When the (0001) face of HgMnTeO6 in P312, trigonal is calculated with r2SCAN+U (remark: may be polar), the surface energy γ is 1.29 J/m².

When the (10-1) face of Ta2Se2S in P21/m, monoclinic is calculated with r2SCAN, the surface energy γ is 0.18 J/m².